Calculated properties

When LiFeVO4 (space group Imma, No. 74) is calculated with DFT (r2SCAN), the volume is 10.0 A^3/atom. We ran r2SCAN+rVV10 on Y2Bi2Te3 (space group R-3m) and found that its volume is 34.9 A^3/atom.